Computed values

Task: estimate the r²SCAN result for In6PAs5 (C222) (biaxial ε∥ = +2%, (100) plane).
Answer: energy relative to the unstrained cell 5.401 meV/atom and mean in-plane stress, positive in tension 1.500 GPa